When MgPd4Ag [Cmmm] is calculated with r²SCAN, the bare intraband plasma frequency ħω_p is 5.55 eV, the minimum unscreened plasma energy over polarizations is 5.21 eV, the negative of the ratio of the real to the imaginary part of the permittivity at 633 nm is 0.46, the solar-weighted absorptance of an optically thick sample is 34 %, the visible light transmission (VLT) through a 10 nm film is 29 % and the spectral width of the indefinite-permittivity range is 0.00 eV. We ran r²SCAN on hexagonal BaMgGa4 [P6/mmm, #191] and found that its bare intraband plasma frequency ħω_p is 6.02 eV, its minimum unscreened plasma energy over polarizations is 3.57 eV, its lowest volume plasmon energy Ep is 11.74 eV, its negative of the ratio of the real to the imaginary part of the permittivity at 633 nm is 0.45, its solar-weighted absorptance of an optically thick sample is 35 % and its visible light transmission (VLT) through a 10 nm film is 21 %. When orthorhombic SrAg2AuIn [Imm2, #44] is calculated with r²SCAN, the bare intraband plasma frequency ħω_p is 5.39 eV, the minimum unscreened plasma energy over polarizations is 4.76 eV, the lowest volume plasmon energy Ep is 7.31 eV, the negative of the ratio of the real to the imaginary part of the permittivity at 633 nm is 1.5, the solar-weighted absorptance of an optically thick sample is 26 % and the visible light transmission (VLT) through a 10 nm film is 38 %. When CaPt2Si2 [I4/mmm] is calculated with r²SCAN, the bare intraband plasma frequency ħω_p is 6.35 eV, the minimum unscreened plasma energy over polarizations is 3.96 eV, the lowest volume plasmon energy Ep is 16.76 eV, the negative of the ratio of the real to the imaginary part of the permittivity at 633 nm is 0.67, the solar-weighted absorptance of an optically thick sample is 30 % and the visible light transmission (VLT) through a 10 nm film is 26 %. When BaNi3Sb2 [C2/m] is calculated with r²SCAN, the bare intraband plasma frequency ħω_p is 2.89 eV, the minimum unscreened plasma energy over polarizations is 1.33 eV, the lowest volume plasmon energy Ep is 12.68 eV, the solar-weighted absorptance of an optically thick sample is 50 %, the visible light transmission (VLT) through a 10 nm film is 42 % and the spectral width of the indefinite-permittivity range is 0.00 eV. We ran r²SCAN on MgRhIr2 [Imm2] and found that its bare intraband plasma frequency ħω_p is 5.63 eV, its minimum unscreened plasma energy over polarizations is 3.68 eV, its negative of the ratio of the real to the imaginary part of the permittivity at 633 nm is 0.24, its solar-weighted absorptance of an optically thick sample is 32 %, its visible light transmission (VLT) through a 10 nm film is 13 % and its spectral width of the indefinite-permittivity range is 0.00 eV. We ran r²SCAN on hexagonal Nb4GeC2Sb [P-6m2, #187] and found that its bare intraband plasma frequency ħω_p is 4.68 eV, its minimum unscreened plasma energy over polarizations is 4.53 eV, its lowest volume plasmon energy Ep is 20.57 eV, its negative of the ratio of the real to the imaginary part of the permittivity at 633 nm is 0.04, its solar-weighted absorptance of an optically thick sample is 42 % and its visible light transmission (VLT) through a 10 nm film is 24 %. When orthorhombic Rb2SrInSb2 [Ibam, #72] is calculated with r²SCAN+rVV10, the bare intraband plasma frequency ħω_p is 1.90 eV, the minimum unscreened plasma energy over polarizations is 0.73 eV, the lowest volume plasmon energy Ep is 0.79 eV, the onset of interband transitions is 0.87 eV, the transparency window width above the plasmon energy is 0.08 eV and the solar-weighted absorptance of an optically thick sample is 68 %. When La2Ag2In3 [Cmcm] is calculated with r²SCAN, the bare intraband plasma frequency ħω_p is 2.65 eV, the minimum unscreened plasma energy over polarizations is 2.29 eV, the lowest volume plasmon energy Ep is 11.40 eV, the negative of the ratio of the real to the imaginary part of the permittivity at 633 nm is 0.11, the solar-weighted absorptance of an optically thick sample is 45 % and the visible light transmission (VLT) through a 10 nm film is 27 %. We ran r²SCAN on tetragonal Y2MgAg5 [I4/mmm, #139] and found that its bare intraband plasma frequency ħω_p is 4.64 eV, its minimum unscreened plasma energy over polarizations is 4.20 eV, its lowest volume plasmon energy Ep is 9.73 eV, its negative of the ratio of the real to the imaginary part of the permittivity at 633 nm is 0.55, its solar-weighted absorptance of an optically thick sample is 35 % and its visible light transmission (VLT) through a 10 nm film is 38 %. We ran r²SCAN on rhombohedral Co3Ga3Ge [R-3m, #166] and found that its bare intraband plasma frequency ħω_p is 5.43 eV, its lowest volume plasmon energy Ep is 18.43 eV, its negative of the ratio of the real to the imaginary part of the permittivity at 633 nm is 0.21, its solar-weighted absorptance of an optically thick sample is 45 %, its visible light transmission (VLT) through a 10 nm film is 38 % and its spectral width of the indefinite-permittivity range is 0.00 eV. When rhombohedral CuPd3Se6 [R3, #146] is calculated with r²SCAN, the bare intraband plasma frequency ħω_p is 2.77 eV, the minimum unscreened plasma energy over polarizations is 2.54 eV, the lowest volume plasmon energy Ep is 19.49 eV, the negative of the ratio of the real to the imaginary part of the permittivity at 633 nm is 0.21, the solar-weighted absorptance of an optically thick sample is 36 % and the visible light transmission (VLT) through a 10 nm film is 22 %.